| compound | space group | system | functional | remark | result |
|---|---|---|---|---|---|
| ordered Cd₀.₈Zn₀.₂Se | Imm2 | - | DFT (PBE) | without LO-TO splitting | top zone-centre optical mode 197 cm^-1 |
| Ta₅CrC₃N₃ | Imm2 | - | DFT (PBE) | doubtful: it includes the strain energy of another functional's geometry | E_form -0.7 eV/atom |
| HgCaOSe | P3m1 | - | MACE-MPA-0 (machine-learned potential) | without LO-TO splitting | top zone-centre optical mode 370 cm^-1 |
| ordered In₀.₄Ga₀.₄Al₀.₂P | R3m | at 1.5 GPa | DFT (PBE) | - | average electron effective mass 0.10 m_e |
| NiHg₄ | Im3̄m | - | rev-vdW-DF2 | - | wavenumber of the lowest-lying optical phonon at the Brillouin zone centre (negative if imaginary) 36.26 cm^-1 |
| BAlAsSb | Pmm2 | - | LAK | doubtful | density of states N(E) averaged over approximately EF ± 0.2 eV 0.023 states/eV per atom |
| BaSrFeBiO₆ | F4̄3m | - | DFT-LDA | not the ground state | net spin moment 0.3 μ_B/atom |
| Ti2TaNbRu4 | P4/mmm | - | DFT (PBEsol) | - | wavenumber of the lowest-lying optical phonon at the Brillouin zone centre (negative if imaginary) 112.6 cm^-1 |
| fluorite-type barium dichloride | - | +0.75% uniaxial strain along [001] | PET-MAD-S 1.6 (machine-learned potential) | - | strain energy Es 0.264 meV per atom; uniaxial stress σ (positive in tension) 0.326 GPa |
| ordered AlAs₀.₅Sb₀.₅ | P4̄m2 | +1% uniaxial strain along [110] | DFT (PBEsol) | - | wavenumber of the lowest-lying optical phonon at the Brillouin zone centre (negative if imaginary) 74.30 cm^-1 |
| InOF | Fddd | - | DFT (PBE) | - | harmonic mean of the directional hole effective masses 0.748 m_e |
| Co₂ZrSi₆ | P3̄m1 | -1% biaxial strain in the (11-20) plane | DFT (PBEsol) | - | volume 14 Å3/atom |
| Pb₆S₃SeTe₂ | P2/m | +1.5% biaxial strain in the (001) plane | DFT (PBE) | - | volume 31 Å3/atom |
| TaGe | Pm | - | DFT (PBEsol) | - | volume 17 Å3/atom |
| sodium zinc orthosilicate (Na₂ZnSiO₄) | Pc | +2.4% biaxial strain in the (001) plane | revPBE | - | calculated E_gap 3.5 eV |
| Ga₃Sb₂As | P3m1 | -0.75% biaxial strain in the (0001) plane | MACE-MPA-0 (machine-learned potential) | - | strain energy Es 1.087 meV per atom; half-trace of the in-plane stress tensor (compression negative) -0.842 GPa |
| ordered HfGe₀.₅Si₀.₅O₄ | I4̄ | - | r2SCAN meta-GGA | doubtful | harmonic mean of the directional hole effective masses 1.477 m_e |
| Li2NbBiO6 | R3 | - | DFT (PBEsol) | - | incompressibility 70 GPa |
| ordered In₀.₄Ga₀.₄Al₀.₂As | Cm | +0.5% uniaxial strain along [001] | r2SCAN meta-GGA | - | distance from In to its farthest first-shell neighbor 2.642 Å; mean transverse strain ε_trans -0.166 % |
| MgLu₂Al | Fm3̄m | - | MACE-MPA-0 (machine-learned potential) | without LO-TO splitting | top zone-centre optical mode 193 cm^-1 |
| Ge5Si2C3 | R3m | - | PET-OMat-S (machine-learned potential) | - | Voigt–Reuss–Hill shear modulus 42.28 GPa; polycrystalline Young's modulus (Hill) 111.4 GPa; c11 139.4 GPa; c12 66.05 GPa; c13 81.39 GPa; c33 195.7 GPa |
| ZrTa₂N₃ | C2/m | - | MACE-MPA-0 (machine-learned potential) | - | incompressibility 304 GPa |
| ordered W₀.₇₅Mo₀.₂₅Ge₀.₂₅Si₁.₇₅ | Cm | - | SevenNet-l3i5 (machine-learned potential) | - | E_form -0.3 eV/atom |
| AuLi | P6₃/mmc | on the lattice of AuSn | DFT (PBE) | without LO-TO splitting | top zone-centre optical mode 229 cm^-1 |